Simulation summary

With optPBE-vdW, we obtain for C6H16CoN10O8 (P-1) (ε_biax = +2.4% in the (001) plane) a magnetic moment of 0.07 μB/atom.
Calculations on LiNiO2 (C2/c) with DFT-r2SCAN yield a magnetic moment of 0.25 μB/atom.